Computed values

1. bimolecular oxidative-addition reaction between Ru(CH<sub>2</sub>CHCHCH<sub>2</sub>)(CO)<sub>2</sub>(g) and HCl(g) producing RuH(CH<sub>2</sub>CHCHCH<sub>2</sub>)Cl(CO)<sub>2</sub>(g): transition-state theory with Eckart tunneling on r2SCAN-D4//ωB97X-D3(BJ) (remark: the same calculation in ωB97M-V missed its lab check on rates; part of the path wasn't followed, so the barrier may be higher; overstated, as the saddle lies below the reactants; may be far slower at low pressure) log10(k<sub>∞</sub>/cm³ molecule⁻¹ s⁻¹) at 100 °C -10.1, log10(k<sub>∞</sub>/cm³ molecule⁻¹ s⁻¹) at 200 °C -10.8, log10(k<sub>∞</sub>/cm³ molecule⁻¹ s⁻¹) at 300 °C -11.2, log10(k<sub>∞</sub>/cm³ molecule⁻¹ s⁻¹) at 400 °C -11.5
2. gas-phase ligand-exchange reaction SiH(CH<sub>3</sub>)<sub>3</sub> + AlH<sub>3</sub> → SiH<sub>2</sub>(CH<sub>3</sub>)<sub>2</sub> + AlH<sub>2</sub>(CH<sub>3</sub>): transition-state theory with Eckart tunneling on r2SCAN-D4//ωB97X-D3(BJ) (remark: not checked against measurements) log10(k<sub>∞</sub>/cm³ molecule⁻¹ s⁻¹) at 100 °C -22.8, log10(k<sub>∞</sub>/cm³ molecule⁻¹ s⁻¹) at 200 °C -20.9, log10(k<sub>∞</sub>/cm³ molecule⁻¹ s⁻¹) at 300 °C -19.6, log10(k<sub>∞</sub>/cm³ molecule⁻¹ s⁻¹) at 400 °C -18.7
3. gas-phase silylation Ni(CH2CHCH2)Cp + SiH2Cl2 → Ni(SiHCl2)Cp + CH3CHCH2: transition-state theory with Eckart tunneling on PW6B95-D3(BJ)//ωB97X-D3(BJ) (remark: not checked against measurements; part of the path wasn't followed, so the barrier may be higher) log10(k<sub>∞</sub>/cm³ molecule⁻¹ s⁻¹) at 100 °C -23.4, log10(k<sub>∞</sub>/cm³ molecule⁻¹ s⁻¹) at 200 °C -21.6, log10(k<sub>∞</sub>/cm³ molecule⁻¹ s⁻¹) at 300 °C -20.4, log10(k<sub>∞</sub>/cm³ molecule⁻¹ s⁻¹) at 400 °C -19.6
4. gas-phase ligand-exchange reaction Rh(CH<sub>2</sub>CHCH<sub>2</sub>)(CO)<sub>2</sub> + Al(CH<sub>3</sub>)<sub>3</sub> → Rh(CH<sub>3</sub>)(CO)<sub>2</sub> + Al(CH<sub>2</sub>CHCH<sub>2</sub>)(CH<sub>3</sub>)<sub>2</sub>: transition-state theory with Eckart tunneling on PBE0-D3(BJ)//ωB97X-D3(BJ) (remark: not checked against measurements; in ωB97M-V at 300 °C it's limited by the products' separation, so only an upper bound) log10(k<sub>∞</sub>/cm³ molecule⁻¹ s⁻¹) at 100 °C -29.1, log10(k<sub>∞</sub>/cm³ molecule⁻¹ s⁻¹) at 200 °C -24.6, log10(k<sub>∞</sub>/cm³ molecule⁻¹ s⁻¹) at 300 °C -21.6, log10(k<sub>∞</sub>/cm³ molecule⁻¹ s⁻¹) at 400 °C -19.5
5. bimolecular oxidative-addition reaction between W(CO)<sub>5</sub>(g) and SiH<sub>2</sub>Cl<sub>2</sub>(g) producing W(SiH<sub>2</sub>Cl)Cl(CO)<sub>5</sub>(g): transition-state theory with Eckart tunneling on PW6B95-D3(BJ)//ωB97X-D3(BJ) (ωB97X-V for some structures) (remark: the same calculation in ωB97M-V missed its lab check on rates; overstated, as the saddle lies below the reactants; may be far slower at low pressure) log10(k<sub>∞</sub>/cm³ molecule⁻¹ s⁻¹) at 100 °C -14.6, log10(k<sub>∞</sub>/cm³ molecule⁻¹ s⁻¹) at 200 °C -14.7, log10(k<sub>∞</sub>/cm³ molecule⁻¹ s⁻¹) at 300 °C -14.7, log10(k<sub>∞</sub>/cm³ molecule⁻¹ s⁻¹) at 400 °C -14.7
6. gas-phase abstraction Rh(acac)(cod) + OH → Rh(cyclo[CH2CH2CHCHCH2CHCHCH])(acac) + H2O, acac: acetylacetonate, cod: 1,5-cyclooctadiene: transition-state theory with Eckart tunneling on r2SCAN-D4//ωB97X-D3(BJ) (remark: not checked against measurements; overstated, as the saddle lies below the reactants) log10(k<sub>∞</sub>/cm³ molecule⁻¹ s⁻¹) at 100 °C -9.3, log10(k<sub>∞</sub>/cm³ molecule⁻¹ s⁻¹) at 200 °C -9.2, log10(k<sub>∞</sub>/cm³ molecule⁻¹ s⁻¹) at 300 °C -9.3, log10(k<sub>∞</sub>/cm³ molecule⁻¹ s⁻¹) at 400 °C -9.6
7. gas-phase abstraction Ru(PhEt)(chd) + H → Ru(cyclo[C(CHCH3)CHCHCHCHCH])(chd) + H2, PhEt: ethylbenzene, chd: 1,3-cyclohexadiene: transition-state theory with Eckart tunneling on PW6B95-D3(BJ)//ωB97X-D3(BJ) (remark: not checked against measurements) log10(k<sub>∞</sub>/cm³ molecule⁻¹ s⁻¹) at 100 °C -13.1, log10(k<sub>∞</sub>/cm³ molecule⁻¹ s⁻¹) at 200 °C -12.7, log10(k<sub>∞</sub>/cm³ molecule⁻¹ s⁻¹) at 300 °C -12.3, log10(k<sub>∞</sub>/cm³ molecule⁻¹ s⁻¹) at 400 °C -12.1
8. the gas-phase ligand exchange Pt(CH2CHCH2)2 + Al(CH3)3 → Pt(CH2CHCH2)(CH3) + Al(CH2CHCH2)(CH3)2: transition-state theory with Eckart tunneling on r2SCAN-D4//ωB97X-D3(BJ) (remark: not checked against measurements; in ωB97M-V at 300 °C it's limited by the products' separation, so only an upper bound) log10(k<sub>∞</sub>/cm³ molecule⁻¹ s⁻¹) at 100 °C -23.0, log10(k<sub>∞</sub>/cm³ molecule⁻¹ s⁻¹) at 200 °C -19.7, log10(k<sub>∞</sub>/cm³ molecule⁻¹ s⁻¹) at 300 °C -17.8, log10(k<sub>∞</sub>/cm³ molecule⁻¹ s⁻¹) at 400 °C -17.1
9. oxidative addition reaction Ru(dmbd)(CO)<sub>2</sub> + HCl → RuH(dmbd)Cl(CO)<sub>2</sub> in the gas phase, dmbd: 2,3-dimethylbutadiene: transition-state theory with Eckart tunneling on ωB97M-V//ωB97X-D3(BJ) (remark: this method missed its lab check on rates; part of the path wasn't followed, so the barrier may be higher; one step's saddle wasn't found in DFT; overstated, as the saddle lies below the reactants; may be far slower at low pressure) log10(k<sub>∞</sub>/cm³ molecule⁻¹ s⁻¹) at 100 °C -10.1, log10(k<sub>∞</sub>/cm³ molecule⁻¹ s⁻¹) at 200 °C -10.8, log10(k<sub>∞</sub>/cm³ molecule⁻¹ s⁻¹) at 300 °C -11.2, log10(k<sub>∞</sub>/cm³ molecule⁻¹ s⁻¹) at 400 °C -11.5
10. gas-phase ligand-exchange reaction SiHCl<sub>3</sub> + AlI<sub>3</sub> → SiHCl<sub>2</sub>I + AlClI<sub>2</sub>: transition-state theory with Eckart tunneling on PW6B95-D3(BJ)//ωB97X-D3(BJ) (remark: not checked against measurements) log10(k<sub>∞</sub>/cm³ molecule⁻¹ s⁻¹) at 100 °C -21.9, log10(k<sub>∞</sub>/cm³ molecule⁻¹ s⁻¹) at 200 °C -20.5, log10(k<sub>∞</sub>/cm³ molecule⁻¹ s⁻¹) at 300 °C -19.6, log10(k<sub>∞</sub>/cm³ molecule⁻¹ s⁻¹) at 400 °C -18.9
11. the gas-phase oxidative addition Co(CO)3 + SiH2Cl2 → Co(SiH2Cl)Cl(CO)3: transition-state theory with Eckart tunneling on PBE0-D3(BJ)//ωB97X-D3(BJ) (remark: the same calculation in ωB97M-V missed its lab check on rates; may be far slower at low pressure) log10(k<sub>∞</sub>/cm³ molecule⁻¹ s⁻¹) at 100 °C -15.2, log10(k<sub>∞</sub>/cm³ molecule⁻¹ s⁻¹) at 200 °C -15.1, log10(k<sub>∞</sub>/cm³ molecule⁻¹ s⁻¹) at 300 °C -15.0, log10(k<sub>∞</sub>/cm³ molecule⁻¹ s⁻¹) at 400 °C -15.0
12. gas-phase ligand-exchange reaction Nb(CH<sub>3</sub>)<sub>3</sub>Cl<sub>2</sub> + AlH<sub>3</sub> → NbH(CH<sub>3</sub>)<sub>2</sub>Cl<sub>2</sub> + AlH<sub>2</sub>(CH<sub>3</sub>): transition-state theory with Eckart tunneling on CCSD(T)//ωB97X-D3(BJ) (remark: not checked against measurements; overstated, as the saddle lies below the reactants; its basis overbinds saddles with such heavy atoms, so the barrier is probably too low) log10(k<sub>∞</sub>/cm³ molecule⁻¹ s⁻¹) at 100 °C -9.4, log10(k<sub>∞</sub>/cm³ molecule⁻¹ s⁻¹) at 200 °C -9.4, log10(k<sub>∞</sub>/cm³ molecule⁻¹ s⁻¹) at 300 °C -9.6, log10(k<sub>∞</sub>/cm³ molecule⁻¹ s⁻¹) at 400 °C -10.0
13. gas-phase abstraction Ir(EtCp)(cod) + H → Ir(cyclo[C(CHCH3)CHCHCHCH])(cod) + H2, cod: 1,5-cyclooctadiene: transition-state theory with Eckart tunneling on r2SCAN-D4//ωB97X-D3(BJ) (remark: not checked against measurements) log10(k<sub>∞</sub>/cm³ molecule⁻¹ s⁻¹) at 100 °C -9.2, log10(k<sub>∞</sub>/cm³ molecule⁻¹ s⁻¹) at 200 °C -9.5, log10(k<sub>∞</sub>/cm³ molecule⁻¹ s⁻¹) at 300 °C -9.6, log10(k<sub>∞</sub>/cm³ molecule⁻¹ s⁻¹) at 400 °C -9.7
14. gas-phase ligand-exchange reaction SiCl(CH<sub>3</sub>)<sub>3</sub> + Si<sub>2</sub>H<sub>6</sub> → SiHCl(CH<sub>3</sub>)<sub>2</sub> + CH<sub>3</sub>SiH<sub>2</sub>SiH<sub>3</sub>: transition-state theory with Eckart tunneling on ωB97M-V//ωB97X-D3(BJ) (remark: not checked against measurements) log10(k<sub>∞</sub>/cm³ molecule⁻¹ s⁻¹) at 100 °C -54.2, log10(k<sub>∞</sub>/cm³ molecule⁻¹ s⁻¹) at 200 °C -45.9, log10(k<sub>∞</sub>/cm³ molecule⁻¹ s⁻¹) at 300 °C -40.5, log10(k<sub>∞</sub>/cm³ molecule⁻¹ s⁻¹) at 400 °C -36.7
15. the gas-phase ligand exchange Si(CH3)3(N(CH3)2) + AlH3 → SiH(CH3)2(N(CH3)2) + AlH2(CH3): transition-state theory with Eckart tunneling on r2SCAN-D4//ωB97X-D3(BJ) (remark: not checked against measurements) log10(k<sub>∞</sub>/cm³ molecule⁻¹ s⁻¹) at 100 °C -24.2, log10(k<sub>∞</sub>/cm³ molecule⁻¹ s⁻¹) at 200 °C -22.4, log10(k<sub>∞</sub>/cm³ molecule⁻¹ s⁻¹) at 300 °C -21.1, log10(k<sub>∞</sub>/cm³ molecule⁻¹ s⁻¹) at 400 °C -20.2
16. the gas-phase abstraction Ir(MeCp)(chd) + NH2 → Ir(cyclo[CH2CHCHCHCHCH])(MeCp) + NH3, chd: 1,3-cyclohexadiene: transition-state theory with Eckart tunneling on r2SCAN-D4//ωB97X-D3(BJ) (remark: not checked against measurements) log10(k<sub>∞</sub>/cm³ molecule⁻¹ s⁻¹) at 100 °C -13.1, log10(k<sub>∞</sub>/cm³ molecule⁻¹ s⁻¹) at 200 °C -13.2, log10(k<sub>∞</sub>/cm³ molecule⁻¹ s⁻¹) at 300 °C -13.2, log10(k<sub>∞</sub>/cm³ molecule⁻¹ s⁻¹) at 400 °C -13.2
17. gas-phase ligand-exchange reaction TaF<sub>5</sub> + BCl<sub>3</sub> → TaClF<sub>4</sub> + BCl<sub>2</sub>F: transition-state theory with Eckart tunneling on PW6B95-D3(BJ)//ωB97X-D3(BJ) (remark: not checked against measurements; overstated, as the saddle lies below the reactants) log10(k<sub>∞</sub>/cm³ molecule⁻¹ s⁻¹) at 100 °C -11.4, log10(k<sub>∞</sub>/cm³ molecule⁻¹ s⁻¹) at 200 °C -12.1, log10(k<sub>∞</sub>/cm³ molecule⁻¹ s⁻¹) at 300 °C -12.5, log10(k<sub>∞</sub>/cm³ molecule⁻¹ s⁻¹) at 400 °C -12.8
18. gas-phase protolysis Ru(CH3)Cp(CO)2 + CH3OH → Ru(CH3O)Cp(CO)2 + CH4: transition-state theory with Eckart tunneling on PBE0-D3(BJ)//ωB97X-D3(BJ) (remark: the same calculation in ωB97M-V missed its lab check on rates) log10(k<sub>∞</sub>/cm³ molecule⁻¹ s⁻¹) at 100 °C -42.1, log10(k<sub>∞</sub>/cm³ molecule⁻¹ s⁻¹) at 200 °C -36.2, log10(k<sub>∞</sub>/cm³ molecule⁻¹ s⁻¹) at 300 °C -32.4, log10(k<sub>∞</sub>/cm³ molecule⁻¹ s⁻¹) at 400 °C -29.6
19. gas-phase ligand-exchange reaction BCl<sub>3</sub> + SiH(CH<sub>3</sub>)<sub>3</sub> → BHCl<sub>2</sub> + SiCl(CH<sub>3</sub>)<sub>3</sub>: transition-state theory with Eckart tunneling on PBE0-D3(BJ)//ωB97X-D3(BJ) (remark: not checked against measurements) log10(k<sub>∞</sub>/cm³ molecule⁻¹ s⁻¹) at 100 °C -21.3, log10(k<sub>∞</sub>/cm³ molecule⁻¹ s⁻¹) at 200 °C -19.8, log10(k<sub>∞</sub>/cm³ molecule⁻¹ s⁻¹) at 300 °C -18.8, log10(k<sub>∞</sub>/cm³ molecule⁻¹ s⁻¹) at 400 °C -18.1
20. gas-phase silylation Si(CH3)3(N(CH3)2) + SiH4 → CH3Si(CH3)2SiH3 + HN(CH3)2: transition-state theory with Eckart tunneling on r2SCAN-D4//ωB97X-D3(BJ) (remark: not checked against measurements) log10(k<sub>∞</sub>/cm³ molecule⁻¹ s⁻¹) at 100 °C -39.7, log10(k<sub>∞</sub>/cm³ molecule⁻¹ s⁻¹) at 200 °C -34.2, log10(k<sub>∞</sub>/cm³ molecule⁻¹ s⁻¹) at 300 °C -30.6, log10(k<sub>∞</sub>/cm³ molecule⁻¹ s⁻¹) at 400 °C -28.0
21. gas-phase conversion of SiCl(CH<sub>3</sub>)<sub>3</sub> to SiCl(CH<sub>3</sub>)<sub>2</sub>(OCH<sub>3</sub>) via protonolysis by CH<sub>3</sub>OH with release of CH<sub>4</sub>: transition-state theory with Eckart tunneling on PBE0-D3(BJ)//ωB97X-D3(BJ) (remark: the same calculation in ωB97M-V missed its lab check on rates) log10(k<sub>∞</sub>/cm³ molecule⁻¹ s⁻¹) at 100 °C -35.6, log10(k<sub>∞</sub>/cm³ molecule⁻¹ s⁻¹) at 200 °C -31.2, log10(k<sub>∞</sub>/cm³ molecule⁻¹ s⁻¹) at 300 °C -28.3, log10(k<sub>∞</sub>/cm³ molecule⁻¹ s⁻¹) at 400 °C -26.2
22. the gas-phase addition RuO4 + CH3OH → RuO2(OHCH2O)(OH): transition-state theory with Eckart tunneling on PW6B95-D3(BJ)//ωB97X-D3(BJ) (remark: not checked against measurements; spin-contaminated; may be far slower at low pressure) log10(k<sub>∞</sub>/cm³ molecule⁻¹ s⁻¹) at 100 °C -21.3, log10(k<sub>∞</sub>/cm³ molecule⁻¹ s⁻¹) at 200 °C -19.5, log10(k<sub>∞</sub>/cm³ molecule⁻¹ s⁻¹) at 300 °C -18.3, log10(k<sub>∞</sub>/cm³ molecule⁻¹ s⁻¹) at 400 °C -17.4
23. gas-phase reaction CH3CH2OH + Si(NH2)4 → NH3 + Si(NH2)3(OCH2CH3), second reactant: a molecular model of an amino group; surface modeled: silicon nitride: transition-state theory with Eckart tunneling on ωB97M-V//ωB97X-D3(BJ) (remark: not checked against measurements) log10(k<sub>∞</sub>/cm³ molecule⁻¹ s⁻¹) at 100 °C -23.8, log10(k<sub>∞</sub>/cm³ molecule⁻¹ s⁻¹) at 200 °C -22.0, log10(k<sub>∞</sub>/cm³ molecule⁻¹ s⁻¹) at 300 °C -20.7, log10(k<sub>∞</sub>/cm³ molecule⁻¹ s⁻¹) at 400 °C -19.8
24. gas-phase ligand-exchange reaction WF<sub>6</sub> + SiH<sub>2</sub>Cl<sub>2</sub> → WClF<sub>5</sub> + SiH<sub>2</sub>ClF: transition-state theory with Eckart tunneling on CCSD(T)//ωB97X-D3(BJ) (remark: not checked against measurements; its basis overbinds saddles with such heavy atoms, so the barrier is probably too low) log10(k<sub>∞</sub>/cm³ molecule⁻¹ s⁻¹) at 100 °C -32.1, log10(k<sub>∞</sub>/cm³ molecule⁻¹ s⁻¹) at 200 °C -28.4, log10(k<sub>∞</sub>/cm³ molecule⁻¹ s⁻¹) at 300 °C -26.0, log10(k<sub>∞</sub>/cm³ molecule⁻¹ s⁻¹) at 400 °C -24.3
25. gas-phase silylation reaction Rh(CH<sub>2</sub>CHCH<sub>2</sub>)<sub>3</sub> + SiH<sub>2</sub>Cl<sub>2</sub> → Rh(CH<sub>2</sub>CHCH<sub>2</sub>)<sub>2</sub>(SiHCl<sub>2</sub>) + CH<sub>3</sub>CHCH<sub>2</sub>: transition-state theory with Eckart tunneling on PW6B95-D3(BJ)//ωB97X-D3(BJ) (remark: not checked against measurements) log10(k<sub>∞</sub>/cm³ molecule⁻¹ s⁻¹) at 100 °C -19.9, log10(k<sub>∞</sub>/cm³ molecule⁻¹ s⁻¹) at 200 °C -18.9, log10(k<sub>∞</sub>/cm³ molecule⁻¹ s⁻¹) at 300 °C -18.3, log10(k<sub>∞</sub>/cm³ molecule⁻¹ s⁻¹) at 400 °C -17.8
26. gas-phase reaction RuO4 + Si(NH2)(OSiH3)3 → RuO3(NHSi(OSiH3)3)(OH), second reactant: a molecular model of an amino group on oxide; surface modeled: silicon oxynitride: transition-state theory with Eckart tunneling on PBE0-D3(BJ)//ωB97X-D3(BJ) (remark: not checked against measurements; spin-contaminated; part of the path wasn't followed, so the barrier may be higher) log10(k<sub>∞</sub>/cm³ molecule⁻¹ s⁻¹) at 100 °C -31.6, log10(k<sub>∞</sub>/cm³ molecule⁻¹ s⁻¹) at 200 °C -28.3, log10(k<sub>∞</sub>/cm³ molecule⁻¹ s⁻¹) at 300 °C -26.1, log10(k<sub>∞</sub>/cm³ molecule⁻¹ s⁻¹) at 400 °C -24.4
27. the gas-phase protolysis Pt(MeCp)(CH3)3 + HN(CH3)2 → Pt(N(CH3)2)(MeCp)(CH3)2 + CH4: transition-state theory with Eckart tunneling on PBE0-D3(BJ)//ωB97X-D3(BJ) (remark: the same calculation in ωB97M-V missed its lab check on rates) log10(k<sub>∞</sub>/cm³ molecule⁻¹ s⁻¹) at 100 °C -38.3, log10(k<sub>∞</sub>/cm³ molecule⁻¹ s⁻¹) at 200 °C -33.6, log10(k<sub>∞</sub>/cm³ molecule⁻¹ s⁻¹) at 300 °C -30.4, log10(k<sub>∞</sub>/cm³ molecule⁻¹ s⁻¹) at 400 °C -28.1
28. gas-phase conversion of WOCl<sub>4</sub> to WO(OOH)Cl<sub>3</sub> via protonolysis by H<sub>2</sub>O<sub>2</sub> with release of HCl: transition-state theory with Eckart tunneling on PBE0-D3(BJ)//ωB97X-D3(BJ) (remark: the same calculation in ωB97M-V missed its lab check on rates) log10(k<sub>∞</sub>/cm³ molecule⁻¹ s⁻¹) at 100 °C -17.0, log10(k<sub>∞</sub>/cm³ molecule⁻¹ s⁻¹) at 200 °C -16.4, log10(k<sub>∞</sub>/cm³ molecule⁻¹ s⁻¹) at 300 °C -16.0, log10(k<sub>∞</sub>/cm³ molecule⁻¹ s⁻¹) at 400 °C -15.7
29. the gas-phase protolysis Al(C2H5)3 + HI → Al(C2H5)2I + C2H6: transition-state theory with Eckart tunneling on PBE0-D3(BJ)//ωB97X-D3(BJ) (remark: the same calculation in ωB97M-V missed its lab check on rates; overstated, as the saddle lies below the reactants) log10(k<sub>∞</sub>/cm³ molecule⁻¹ s⁻¹) at 100 °C -11.3, log10(k<sub>∞</sub>/cm³ molecule⁻¹ s⁻¹) at 200 °C -11.7, log10(k<sub>∞</sub>/cm³ molecule⁻¹ s⁻¹) at 300 °C -12.0, log10(k<sub>∞</sub>/cm³ molecule⁻¹ s⁻¹) at 400 °C -12.2
30. bimolecular oxidative-addition reaction between RhH(CO)<sub>3</sub>(g) and NH<sub>3</sub>(g) producing RhH<sub>2</sub>(NH<sub>2</sub>)(CO)<sub>3</sub>(g): transition-state theory with Eckart tunneling on CCSD(T)//ωB97X-D3(BJ) (remark: the same calculation in ωB97M-V missed its lab check on rates; may be far slower at low pressure; its basis overbinds saddles with such heavy atoms, so the barrier is probably too low) log10(k<sub>∞</sub>/cm³ molecule⁻¹ s⁻¹) at 100 °C -33.1, log10(k<sub>∞</sub>/cm³ molecule⁻¹ s⁻¹) at 200 °C -28.9, log10(k<sub>∞</sub>/cm³ molecule⁻¹ s⁻¹) at 300 °C -26.1, log10(k<sub>∞</sub>/cm³ molecule⁻¹ s⁻¹) at 400 °C -24.1
31. gas-phase reaction SiCl3(CH2CH2CH3) + SiH3OH → SiCl2(OSiH3)(CH2CH2CH3) + HCl, second reactant: a molecular model of a lone silanol, in its smallest model; surface modeled: silica: transition-state theory with Eckart tunneling on r2SCAN-D4//ωB97X-D3(BJ) (remark: not checked against measurements; part of the path wasn't followed, so the barrier may be higher) log10(k<sub>∞</sub>/cm³ molecule⁻¹ s⁻¹) at 100 °C -23.9, log10(k<sub>∞</sub>/cm³ molecule⁻¹ s⁻¹) at 200 °C -22.1, log10(k<sub>∞</sub>/cm³ molecule⁻¹ s⁻¹) at 300 °C -20.9, log10(k<sub>∞</sub>/cm³ molecule⁻¹ s⁻¹) at 400 °C -20.1
32. gas-phase ligand-exchange reaction SiCl(CH<sub>3</sub>)<sub>3</sub> + Al(CH<sub>3</sub>)<sub>3</sub> → Si(CH<sub>3</sub>)<sub>4</sub> + Al(CH<sub>3</sub>)<sub>2</sub>Cl: transition-state theory with Eckart tunneling on r2SCAN-D4//ωB97X-D3(BJ) (remark: not checked against measurements) log10(k<sub>∞</sub>/cm³ molecule⁻¹ s⁻¹) at 100 °C -28.2, log10(k<sub>∞</sub>/cm³ molecule⁻¹ s⁻¹) at 200 °C -25.5, log10(k<sub>∞</sub>/cm³ molecule⁻¹ s⁻¹) at 300 °C -23.7, log10(k<sub>∞</sub>/cm³ molecule⁻¹ s⁻¹) at 400 °C -22.4